| Crystal | Space group | System | Functional | Remark | Result |
|---|---|---|---|---|---|
| α-quartz silicon dioxide | P3₂21 | pair made of a carbon-for-oxygen substitution and a carbon-for-oxygen substitution, charge -1, spin 1/2, about C1 symmetry, nucleus: O with 2 Si at 1.60 to 1.64 Å, 2.86 Å from the atom with the most spin | HSE | - | local p-channel spin population (PAW-sphere projection) 0.007 electrons |
| TiPt8 | I4/mmm | (001) top surface, current in that plane and perpendicular to [100], single crystal with fully diffuse surfaces | r2SCAN + a Boltzmann size-effect model | not checked against measurements; its bulk resistivity comes from a calculation that missed its lab check | electrical resistivity at T = 295 K for a square cross-section interconnect line with 5 nm width 27.7 micro-ohm cm; electrical resistivity at T = 295 K for a square cross-section interconnect line with 10 nm width 20.4 micro-ohm cm; electrical resistivity at T = 295 K for a square cross-section interconnect line with 20 nm width 16.6 micro-ohm cm |
| the reactant complex of the gas-phase protolysis NbCl5 + CH3OH → Nb(CH3O)Cl4 + HCl | - | singlet | ωB97X-D3(BJ) | - | r_H–Cl (bond formed during the reaction) 2.49 Å; H–Cl Mayer BO (bond made in the reaction) 0.02 |
| ZrO₂ in the polar orthorhombic Pca2_1 structure with Gd replacing 6.25% and Ga replacing 6.25% of the cations, charge-balanced by vacancies on 3.12% of the O sites | - | fully relaxed, single Zr₂₈Gd₂Ga₂O₆₂ SQS | r2SCAN+rVV10 | - | average Bader charge of Gd 2.21 e; average Bader charge of Zr 2.68 e; average Bader charge of Ga 1.99 e; average Bader charge of O -1.35 e |
| amorphous In-Ga oxide (In:Ga = 3:1) | - | O atom (bonded to 4 In; 3.51 Å from the defect) at interstitial H (charge -1; as a hydroxyl; nearest metals In at 2.6 Å, In at 2.7 Å, In at 2.8 Å, In at 2.9 Å and In at 3.1 Å) | HSE06 on r2SCAN geometries | such values missed their lab check; a learned potential made the glass; it may ionize in a larger cell; metals trap two of the electrons, and in HSE06 such forms are almost never as stable as charge +1; the sign means little, as η is near 1 | oxygen-17 quadrupolar coupling C_Q -2.20 MHz |
| IrF adsorbate on Ir(111) | - | - | rev-vdW-DF2 | - | net charge of the adsorbed species by Bader analysis -0.13 e; ΔΦ upon adsorption (1 adsorbate per 1.03 nm²) 0.28 eV; highest adsorbate normal-mode frequency (harmonic approximation) 618 cm^-1 |
| In-Ga-Zn oxide (amorphous, 4:1:1 metal atomic ratio) | - | O atom (neighbours In at 2.14 Å (which has 5 O), In at 2.18 Å (5 O), In at 2.22 Å (4 O), In at 2.23 Å (5 O); 2.48 Å from the defect) at an O vacancy (charge 0; the missing O was bonded to 3 In; nearest metals In at 1.5 Å, In at 1.9 Å, In at 2.9 Å, In at 3.5 Å and In at 3.7 Å) | r²SCAN | not checked against measurements; a learned potential made the glass; the structure isn't a minimum in HSE06; with the core hole its sign may differ | initial-state contribution to the O 1s binding energy shift from the average over O atoms in the defect-free film 0.39 eV; initial-state contribution to the O 1s binding energy shift, referenced to the same atom with no defect present 0.24 eV |
| hydroxylated tetragonal SrTiO3(001), SrO-ended, with 3.3 OH that bridge two Sr and 3.3 lattice OH per nm² | - | etch step *Sr + *OH + HF(g) → *Sr-F + H2O(g) (HF turning OH into H2O, with its F going to Sr), 1.21 nm² cell | r2SCAN+rVV10 | not checked against measurements; the surface is metastable, as it has a lower form | ΔE_rxn (separated reactants → separated products) -0.06 eV; overall reaction energy at the most favorable site found, separated reactants to separated products -0.80 eV; E(adsorbed products) − E(separated reactants) -1.42 eV |
| K–Rh pair (neutral atoms, isolated) | - | lowest electronic state found, relative to the separated-atom limit | scalar-relativistic MP2 | not checked against measurements; far from CCSD(T), as second order isn't enough | interaction potential at an internuclear distance of 1.4 Å 15.40 eV; interaction potential at an internuclear distance of 1.5 Å 8.474 eV; interaction potential at an internuclear distance of 1.6 Å 4.108 eV |
| P4mm PbTiO₃(001) slab between two SrO-terminated SrIrO₃(001) electrodes held at the same potential | - | abrupt interfaces, cubic-phase perovskite SrIrO₃ strained to match a single-domain, TiO₂-terminated film of 17 cation planes | PBEsol with a finer k-mesh on r2SCAN+rVV10 geometries | the same calculation in HSE06 missed its lab check; carriers spilled into the film in r2SCAN+rVV10, so barriers and fields reflect a pinned band edge, not the interface | electron barrier Φe at the interface with negative bound polarization charge 1.08 eV; electron barrier height for polarization directed toward the interface -0.12 eV; p-type SBH (polarization away from the interface) 0.52 eV; hole Schottky barrier height with polarization pointing toward the interface 1.73 eV |
| gaseous InH3(OH2) | - | name: aquatrihydridoindium | ωB97M-V without VV10//ωB97X-D3(BJ) | not checked against measurements | average static electronic dipole polarizability 7.51 Å³ |
| amorphous In-Ga-Zn oxide (In:Ga:Zn = 2:1:1) | - | In atom (with a share of the trapped electrons; neighbours O at 2.17, 2.18 and 2.44 Å; H at 2.10 Å; nearest metal In at 3.03 Å; 1.89 Å from the defect) at an O vacancy holding one H (charge -1; as H on metal; the missing O was bonded to 2 In and 1 Ga; nearest metals In at 1.9 Å, Ga at 2.1 Å, In at 2.3 Å, Zn at 2.7 Å and Zn at 3.2 Å) | r²SCAN | such values missed their lab check, which had only other elements; a learned potential made the glass; it may ionize in a larger cell; metals trap two of the electrons, and in HSE06 such forms are almost never as stable as charge +1; the sign means little, as η is near 1 | ¹¹⁵In NQCC (C_Q) 253 MHz; η (EFG) 0.97 |